gas-phase reaction LuCl3 → LuCl2 + Cl by PBE0-D3(BJ) → Lu-Cl distance to the leaving ligand in the reactant 2.390 Å, total Wiberg-Mayer bond order to the leaving ligand 0.98, relaxed force constant of the bond that breaks 206 N/m, Bader charge on the leaving ligand in the reactant -0.71 e, electronic dissociation energy to unrelaxed fragments 502 kJ/mol